First-principles data

Crystal & Theory & Remark & Forward activation barrier from the adsorbed reactant [eV] \\
\hline
decomposition of surface-bound CH3C(CH)CH3 to surface-bound CH3C(C)CH3 and hydrogen adatom on Ru(0001) & optB88-vdW//rev-vdW-DF2 & the same calculation in rev-vdW-DF2 missed its lab check & 0.12 \\
reaction CCCC* → 2 C2* on Si-terminated MnP-type RhSi(011) (axes b < a < c) & r2SCAN+rVV10//rev-vdW-DF2 & the same calculation in rev-vdW-DF2 missed its lab check & 2.24 \\
the reaction cyclo[CH(SiI)CHCHCHCH]* → (Cp)* + SiI* on Si-terminated CoSi2(111) & RPBE//rev-vdW-DF2 & - & 0.33 \\
the reaction CH2CH(C)O* → CH2CHO* + C* on Mo(321) & RPBE//rev-vdW-DF2 & - & 0.48 \\